Computed values

| formula | case | method | remark | log10(r_net / s⁻¹) per site at 150 °C, competing reactions neglected | log10(r_net / s⁻¹) per site at 250 °C, competing reactions neglected | log10(r_net / s⁻¹) per site at 350 °C, competing reactions neglected |
|---|---|---|---|---|---|---|
| methylated a-SiO₂ slab modeling SiOCH, bearing 2.8 Si-CH₃ groups and 1.4 OH groups per nm² | reaction O-[C3H9Si]* + Ru(EtCp)2 → O-Ru(EtCp)* + [C3H9Si]EtCp (Ru(EtCp)2 = bis(ethylcyclopentadienyl)ruthenium) at a full inhibitor layer of (dimethylamino)trimethylsilane (bound by SiMe3(NMe2) + H* → SiC3H9* + C2H7N; 0.7 per nm²), 1.45 nm² supercell, gas pressure 10 Pa | transition-state theory on HSE06-D3(BJ)//r2SCAN+rVV10 | not checked against measurements; a higher saddle may lie on the way; from a constrained structure, not a true saddle; one patch of a glass that a learned potential made; the slab may have a lower form; with estimated vibrations | -40.4 | -32.9 | -27.8 |